{"formula": "LiMg2Sn2", "sg": "I4/mmm", "case": "wavelength: 300, thickness: 10", "xc": "PBE, from the optical spectrum", "conduction-electron plasma energy [eV]": 7.46}
{"formula": "trigonal Li5CuIn3", "sg": "P3m1, trigonal", "xc": "r2SCAN, from the optical spectrum", "conduction-electron plasma energy [eV]": 5.80}
{"formula": "trigonal K6HCl3", "sg": "P3m1, trigonal", "xc": "r2SCAN, from the optical spectrum", "conduction-electron plasma energy [eV]": 2.16}
{"formula": "hexagonal RbLuI3", "sg": "P63/mmc, hexagonal", "xc": "r2SCAN+rVV10, from the optical spectrum", "conduction-electron plasma energy [eV]": 2.18}